First-principles data

PBE run on tetragonal TiNb2MoCo8 in P-4m2, +2% biaxial strain in the (100) plane, other dimensions held finished: density of states within about 0.4 eV of the Fermi level = 1.613 states/eV per atom, spin polarisation near the Fermi level = -17.69 %, largest spin moment on one atom = 0.802 μB, mean in-plane stress, positive in tension = 8.674 GPa
PBE run on trigonal Ti2WMoS8 in P3m1 finished: density of states within about 0.4 eV of the Fermi level = 0.192 states/eV per atom
PBE run on tetragonal NbNi9Ga2 in P4/mmm, +2% biaxial strain in the (001) plane, other dimensions held (remark: doubtful: the average over energy may be far from the value at the Fermi level itself, and can even change the other way) finished: density of states within about 0.4 eV of the Fermi level = 0.567 states/eV per atom
r²SCAN run on orthorhombic TiTaSi2 in Pmm2, at 2.5 GPa finished: density of states within about 0.4 eV of the Fermi level = 0.482 states/eV per atom
PBEsol run on tetragonal Cr5B3 in I4/mcm finished: density of states within about 0.4 eV of the Fermi level = 0.779 states/eV per atom
PBEsol run on tetragonal KRuO4 (potassium perruthenate) in I41/a, +3% biaxial strain in the (110) plane (remark: doubtful: the average over energy may be far from the value at the Fermi level itself, and can even change the other way) finished: density of states within about 0.4 eV of the Fermi level = 0.540 states/eV per atom, spin polarisation near the Fermi level = 55.77 %
PBEsol run on monoclinic Ta5TiC3Si3 in Cm finished: density of states within about 0.4 eV of the Fermi level = 0.426 states/eV per atom
PBE run on trigonal TaNBr in P-3m1, +4.5% biaxial strain in the (0001) plane, other dimensions held finished: density of states within about 0.4 eV of the Fermi level = 0.555 states/eV per atom
PBEsol run on Cu3S2Se in P-6m2, -4.5% biaxial strain in the (0001) plane finished: density of states within about 0.4 eV of the Fermi level = 0.260 states/eV per atom, energy relative to the unstrained cell = 54.89 meV/atom, mean in-plane stress, positive in tension = -11.96 GPa
LDA run on tetragonal CsKWF6 in P42/mmc (remark: doubtful) finished: density of states within about 0.4 eV of the Fermi level = 0.831 states/eV per atom
LDA run on Co2SiO4 in Fd-3m finished: density of states within about 0.4 eV of the Fermi level = 0.602 states/eV per atom, spin polarisation near the Fermi level = -95.62 %, largest spin moment on one atom = 2.556 μB [observed: Co2SiO4 (orthorhombic, Pnma): ordered moment 3.3 μB (for Co, 4.2 K)]
PBE+D3(BJ) run on orthorhombic W3ReS8 in Pmm2, +1.2% uniaxial strain along [001] finished: density of states within about 0.4 eV of the Fermi level = 0.219 states/eV per atom, energy relative to the unstrained cell = 1.470 meV/atom, uniaxial stress, positive in tension = 2.283 GPa
AM05 run on tetragonal Pt3Ag2Cu7 in P-4m2 finished: density of states within about 0.4 eV of the Fermi level = 0.399 states/eV per atom
LDA run on cubic NiAsSe in P213, at 4 GPa finished: density of states within about 0.4 eV of the Fermi level = 0.478 states/eV per atom
PBE run on trigonal ordered W0.5Mo0.5N in P3m1, +2.4% biaxial strain in the (0001) plane finished: density of states within about 0.4 eV of the Fermi level = 0.741 states/eV per atom, energy relative to the unstrained cell = 13.76 meV/atom, mean in-plane stress, positive in tension = 6.882 GPa
LDA run on trigonal HfTaMoC3 in P-3m1, at 10 GPa finished: density of states within about 0.4 eV of the Fermi level = 0.344 states/eV per atom
PBE run on tetragonal RuCoAl2 in I4mm finished: density of states within about 0.4 eV of the Fermi level = 0.523 states/eV per atom
LDA run on monoclinic CrTiCN in Cm, +1.2% biaxial strain in the (001) plane finished: density of states within about 0.4 eV of the Fermi level = 0.522 states/eV per atom, largest spin moment on one atom = 1.523 μB
LDA run on orthorhombic Ni5CuAl6 in Cmmm finished: density of states within about 0.4 eV of the Fermi level = 0.345 states/eV per atom
revTPSS run on rhombohedral LiMn3Fe2O8 in R3m, at 6 GPa finished: density of states within about 0.4 eV of the Fermi level = 0.450 states/eV per atom, spin polarisation near the Fermi level = -97.54 %, largest spin moment on one atom = 3.507 μB
PBE run on Nb3W3C2N4 in Cm, +1.5% biaxial strain in the (001) plane finished: density of states within about 0.4 eV of the Fermi level = 0.195 states/eV per atom, energy relative to the unstrained cell = 9.567 meV/atom, mean in-plane stress, positive in tension = 9.607 GPa
LDA run on InHgO in Cmme finished: density of states within about 0.4 eV of the Fermi level = 0.356 states/eV per atom
AM05 run on Hf2TiNb3N6 in P3m1 finished: density of states within about 0.4 eV of the Fermi level = 0.397 states/eV per atom
r²SCAN run on rhombohedral Hf3ZrMoWN6 in R3, +2.4% biaxial strain in the (0001) plane finished: density of states within about 0.4 eV of the Fermi level = 0.442 states/eV per atom, energy relative to the unstrained cell = 18.72 meV/atom, mean in-plane stress, positive in tension = 10.25 GPa